ZnGaInO4 (space group P2/m, #10), S incorporated on the O sublattice, Ga and Zn ordered in rows, charge +1, spin 1/2, on the O site with 2 Ga and 2 Zn at a mean 2.03 Å, about Cs symmetry, nucleus: In with 6 O at 2.14 to 2.24 Å, 4.64 Å from the atom with the most spin, mean of 2 alike
functional: DD-PBE0 on HSE06 geometries
remark: this charge is never the stable one; the isotropic part lacks core polarization
isotropic ¹¹⁵In hyperfine coupling a: -23.0 MHz
axial ¹¹⁵In hyperfine coupling b (A∥ = a + 2b): 0.67 MHz

cubic In2O3, complex formed by Mg incorporated on the In sublattice and a missing O atom, charge +2, spin 1/2, on the In site with 6 O at a mean 2.19 Å, about C1 symmetry, nucleus: In with 6 O at 2.17 to 2.19 Å, 3.68 Å from the atom with the most spin
functional: r2SCAN on HSE06 geometries
remark: the isotropic part lacks core polarization
isotropic ¹¹⁵In hyperfine coupling a: -54.3 MHz
axial ¹¹⁵In hyperfine coupling b (A∥ = a + 2b): -1.14 MHz